r2SCAN gives MgSiO₃ [P1̄] a theoretical bandgap energy of 5.2 eV. Experiment gives MgSiO3 (enstatite, Pbca) a band gap of 8.8 eV (300 K, normal-incidence specular reflectance).
r2SCAN+rVV10 gives the (001) surface of AgCuAuTaTe4 [P-42m] (remark: may be polar) a surface energy σ of 0.5 J/m2.
HSE06 gives CaFeMoSb2(PO4)6 [R3] (carriers: both) (remark: without spin-orbit coupling) a minimum eigenvalue of the electron effective mass tensor at the HSE06 level of 23.97 mₑ, a largest principal electron effective mass (HSE06) of 30.87 mₑ, an assured electron DOS mass m_de calculated with the HSE06 hybrid functional of 7.90 mₑ, an n-type Fermi surface complexity factor N_v*K* from HSE06 of 0.2, an assured HSE06 conduction-band complexity factor of 0.2 and a HSE06 minimum direct CB1–CB2 splitting near the CBM of 0.01 eV.
r2SCAN predicts that the (101̄0) surface of Ni₂Sn [P6₃/mmc] (NSP calculation) (remark: perhaps lowered by a distortion) has a surface energy σ of 1.3 J/m2.